We ran ωB97X-D3(BJ) on gaseous ScCl2(OtBu) (name: (tert-butoxo)dichloroscandium) and found that its distance from the scandium centre to a ligand chlorine atom is 2.307 angstrom, its distance between Sc and O is 1.815 angstrom, its Cl–Sc–Cl angle is 123 deg, its smallest ∠(Cl–Sc–O) is 118 deg and its max. bond angle Cl-Sc-O is 119 deg.